tetragonal Cu₂BaO₄ in I4₁/a | r2SCAN+D3(BJ) | average volume per atom 13.1 A^3/atom
Cr2InB2 in Cmmm | r²SCAN | length of lattice vector a 2.924 Å | b 12.45 Å | c-axis lattice parameter 2.940 Å | D_calc 7.462 g/cm^3 | mean nearest-neighbor separation 2.088 Å | shortest In–X distance (X in the first shell) 2.635 Å
ZrNiSi in P4/nmm | SCAN | density of states within about 0.2 eV of the Fermi energy 0.555 states/eV per atom
tetragonal Ag₂PdLiZr₈ in I4/mmm | r²SCAN | D_calc 7.044 g/cm^3 | mean nearest-neighbor separation 2.982 Å | length of lattice vector a 4.598 Å | c-axis lattice parameter 23.62 Å | average distance between Pd and its 8 nearest neighbours 2.947 Å | average distance between Li and its 8 nearest neighbours 2.947 Å
tetragonal Cd₄S₂TeSe in I4̄m2 | optB88-vdW | density of states within about 0.4 eV of the Fermi energy 0.350 states/eV per atom | maximum phonon frequency at Γ (simulation cell) 236.0 cm^-1
ZnCd3P8 in P1 | r²SCAN | electron effective mass m* 0.48 m0
orthorhombic GaAl₅Cu₂La₂ in Amm2 | GGA-PBEsol | formation energy -0.51 eV per atom
B4PAsSb2 in Amm2 | r²SCAN | formation energy 0.12 eV per atom